Calculated properties

[r²SCAN] VFeCo2 (P4/mmm): net moment = 0.7 μB per atom
[r²SCANh] La4Mo6O23Te (P1): net moment = 0.0 μB per atom
[r²SCAN+rVV10] RbTe2Se (R3m): net moment = 0.0 μB per atom
[r²SCAN] CaHfSb2 (R-3m): net moment = 0.0 μB per atom